Computed values

crystal; space group; system; method; remark; result
A15 Nb3Al; Pm-3n; r2SCAN structure; HSE06 hybrid DFT; the lattice has imaginary phonons at 295 K in one or more functionals; resistivity–mean free path product, constant-λ approximation 7.52 ×10⁻¹⁶ Ω m²
rock-salt TiN; Fm-3m; -; r²SCAN with spin–orbit coupling; not checked against measurements; resistivity–mean free path product, constant-λ approximation 6.00 ×10⁻¹⁶ Ω m²
tetragonal CaPd2P2; #139; -; RPBE; not checked against measurements; "(ρ₀λ)_a, constant mean free path 16.8 ×10⁻¹⁶ Ω m²; resistivity–mean free path product for transport along c, constant-λ approximation 9.72 ×10⁻¹⁶ Ω m²; ρλ averaged over directions at constant λ 13.5 ×10⁻¹⁶ Ω m²"
CsCl-type LiPd; Pm-3m; r2SCAN structure; DFT (PBEsol); -; resistivity–mean free path product, constant-λ approximation 9.34 ×10⁻¹⁶ Ω m²
tetragonal Li2PdH2; #139; cell and coordinates from the r²SCAN meta-GGA; r2SCAN meta-GGA; -; "(ρ₀λ)_a, constant mean free path 25.4 ×10⁻¹⁶ Ω m²; resistivity–mean free path product for transport along c, constant-λ approximation 466 ×10⁻¹⁶ Ω m²; ρλ (constant λ, from direction-averaged σ) 37.1 ×10⁻¹⁶ Ω m²"
orthorhombic Ti2Sn3; #64; r²SCAN geometry, a < c < b setting; r²SCAN with spin–orbit coupling; -; "(ρ₀λ)_a, constant mean free path 34.0 ×10⁻¹⁶ Ω m²; (ρ₀λ)_b, constant mean free path 60.3 ×10⁻¹⁶ Ω m²; resistivity–mean free path product for transport along c, constant-λ approximation 25.3 ×10⁻¹⁶ Ω m²; ρλ (constant λ, from direction-averaged σ) 35.1 ×10⁻¹⁶ Ω m²"
hexagonal SrAu5; #191; cell and coordinates from the r²SCAN meta-GGA; LAK; -; "(ρ₀λ)_a, constant mean free path 16.4 ×10⁻¹⁶ Ω m²; resistivity–mean free path product for transport along c, constant-λ approximation 8.36 ×10⁻¹⁶ Ω m²; ρλ (constant λ, from direction-averaged σ) 12.4 ×10⁻¹⁶ Ω m²"
orthorhombic IrGe; #62; r²SCAN meta-GGA geometry, axes labelled c, a, b from longest to shortest; LAK; -; "(ρ₀λ)_a, constant mean free path 17.7 ×10⁻¹⁶ Ω m²; (ρ₀λ)_b, constant mean free path 7.91 ×10⁻¹⁶ Ω m²; resistivity–mean free path product for transport along c, constant-λ approximation 11.8 ×10⁻¹⁶ Ω m²; ρλ (constant λ, from direction-averaged σ) 11.2 ×10⁻¹⁶ Ω m²"
orthorhombic PtGe2; #58; r²SCAN meta-GGA geometry, axes labelled b, a, c from longest to shortest; DFT (PBEsol); -; "(ρ₀λ)_a, constant mean free path 17.9 ×10⁻¹⁶ Ω m²; (ρ₀λ)_b, constant mean free path 13.2 ×10⁻¹⁶ Ω m²; resistivity–mean free path product for transport along c, constant-λ approximation 18.5 ×10⁻¹⁶ Ω m²; ρλ (constant λ, from direction-averaged σ) 16.1 ×10⁻¹⁶ Ω m²"
cubic PtSbSe; #198; cell and coordinates from the r²SCAN meta-GGA; LAK; -; resistivity–mean free path product, constant-λ approximation 22.7 ×10⁻¹⁶ Ω m²
tetragonal BaAlGeF; #129; cell and coordinates from the r²SCAN meta-GGA; LAK; -; "(ρ₀λ)_a, constant mean free path 60.9 ×10⁻¹⁶ Ω m²; resistivity–mean free path product for transport along c, constant-λ approximation 30900 ×10⁻¹⁶ Ω m²; ρλ (constant λ, from direction-averaged σ) 91.2 ×10⁻¹⁶ Ω m²"
YRhGe; Pnma; r2SCAN structure, axes b < a < c; HSE06 hybrid DFT; -; "(ρ₀λ)_a, constant mean free path 33.0 ×10⁻¹⁶ Ω m²; (ρ₀λ)_b, constant mean free path 18.5 ×10⁻¹⁶ Ω m²; resistivity–mean free path product for transport along c, constant-λ approximation 29.5 ×10⁻¹⁶ Ω m²; ρλ (constant λ, from direction-averaged σ) 25.4 ×10⁻¹⁶ Ω m²"
NiPdGe; P4/nmm; r2SCAN structure; r2SCAN meta-GGA; -; "(ρ₀λ)_a, constant mean free path 25.5 ×10⁻¹⁶ Ω m²; resistivity–mean free path product for transport along c, constant-λ approximation 30.8 ×10⁻¹⁶ Ω m²; ρλ (constant λ, from direction-averaged σ) 27.0 ×10⁻¹⁶ Ω m²"
hexagonal YIr3B2; #191; cell and coordinates from the r²SCAN meta-GGA; r2SCAN meta-GGA; -; "(ρ₀λ)_a, constant mean free path 24.9 ×10⁻¹⁶ Ω m²; resistivity–mean free path product for transport along c, constant-λ approximation 8.99 ×10⁻¹⁶ Ω m²; ρλ (constant λ, from direction-averaged σ) 15.7 ×10⁻¹⁶ Ω m²"
ScAu2In; Fm-3m; r2SCAN structure; HSE06 hybrid DFT; -; resistivity–mean free path product, constant-λ approximation 11.8 ×10⁻¹⁶ Ω m²
tetragonal YZn12; #139; cell and coordinates from the r²SCAN meta-GGA; r²SCAN with spin–orbit coupling; -; "(ρ₀λ)_a, constant mean free path 20.0 ×10⁻¹⁶ Ω m²; resistivity–mean free path product for transport along c, constant-λ approximation 11.1 ×10⁻¹⁶ Ω m²; ρλ (constant λ, from direction-averaged σ) 15.8 ×10⁻¹⁶ Ω m²"
tetragonal LaRh2P2; #129; cell and coordinates from the r²SCAN meta-GGA; HSE06 hybrid DFT; -; "(ρ₀λ)_a, constant mean free path 15.4 ×10⁻¹⁶ Ω m²; resistivity–mean free path product for transport along c, constant-λ approximation 46.1 ×10⁻¹⁶ Ω m²; ρλ (constant λ, from direction-averaged σ) 19.8 ×10⁻¹⁶ Ω m²"
LaRh3Si2; P6/mmm; r2SCAN structure; HSE06 hybrid DFT; -; "(ρ₀λ)_a, constant mean free path 45.9 ×10⁻¹⁶ Ω m²; resistivity–mean free path product for transport along c, constant-λ approximation 8.74 ×10⁻¹⁶ Ω m²; ρλ (constant λ, from direction-averaged σ) 19.0 ×10⁻¹⁶ Ω m²"
orthorhombic BaZn5; #63; structure relaxed with r2SCAN, axes chosen so that a > b > c; r2SCAN meta-GGA; -; "(ρ₀λ)_a, constant mean free path 25.0 ×10⁻¹⁶ Ω m²; (ρ₀λ)_b, constant mean free path 20.0 ×10⁻¹⁶ Ω m²; resistivity–mean free path product for transport along c, constant-λ approximation 15.3 ×10⁻¹⁶ Ω m²; ρλ (constant λ, from direction-averaged σ) 19.3 ×10⁻¹⁶ Ω m²"
hexagonal YMgAl; #189; cell and coordinates from the r²SCAN meta-GGA; r2SCAN meta-GGA; -; "(ρ₀λ)_a, constant mean free path 100 ×10⁻¹⁶ Ω m²; resistivity–mean free path product for transport along c, constant-λ approximation 40.6 ×10⁻¹⁶ Ω m²; ρλ (constant λ, from direction-averaged σ) 67.3 ×10⁻¹⁶ Ω m²"
orthorhombic BaAg; #62; r²SCAN geometry, b < c < a setting; DFT (PBEsol); -; "(ρ₀λ)_a, constant mean free path 30.3 ×10⁻¹⁶ Ω m²; (ρ₀λ)_b, constant mean free path 23.8 ×10⁻¹⁶ Ω m²; resistivity–mean free path product for transport along c, constant-λ approximation 30.2 ×10⁻¹⁶ Ω m²; ρλ (constant λ, from direction-averaged σ) 27.7 ×10⁻¹⁶ Ω m²"
WAlB MAB phase; -; -; r2SCAN meta-GGA; not checked against measurements; "(ρ₀λ)_a, constant mean free path 14.1 ×10⁻¹⁶ Ω m²; (ρ₀λ)_b, constant mean free path 53.1 ×10⁻¹⁶ Ω m²; resistivity–mean free path product for transport along c, constant-λ approximation 24.1 ×10⁻¹⁶ Ω m²; ρλ averaged over directions at constant λ 22.9 ×10⁻¹⁶ Ω m²"
tetragonal Y2CdGe2; #127; cell and coordinates from the r²SCAN meta-GGA; DFT (PBEsol); -; "(ρ₀λ)_a, constant mean free path 35.2 ×10⁻¹⁶ Ω m²; resistivity–mean free path product for transport along c, constant-λ approximation 21.3 ×10⁻¹⁶ Ω m²; ρλ (constant λ, from direction-averaged σ) 28.9 ×10⁻¹⁶ Ω m²"
monoclinic Zr2Cu; #12; r²SCAN geometry, b < c < a setting; DFT (PBEsol); -; ρλ (constant λ, from direction-averaged σ) 15.2 ×10⁻¹⁶ Ω m²